Computed values

monoclinic ZrO2 in P21/c, oxygen divacancy, charge +1, spin 1/2, on the O site with 4 Zr at a mean 2.21 Å and the O site with 3 Zr at a mean 2.09 Å, about C1 symmetry, nucleus: Zr with 7 O at 2.06 to 2.27 Å, 3.41 Å from the atom with the most spin / PBEsol on HSE06 geometries / Voronoi spin population of the atom: 0.006 electrons
4H-SiC in P63mc, substitutional F on the C site complexed with substitutional N on the C site, 4H polytype, charge -1, spin 1/2, on the hexagonal site of C and the quasi-cubic site of C, about C1 symmetry, nucleus: Si with 3 C at 1.88 to 1.96 Å and 1 F at 2.01 Å, with the most spin / r2SCAN on HSE06 geometries / Voronoi spin population of the atom: 0.248 electrons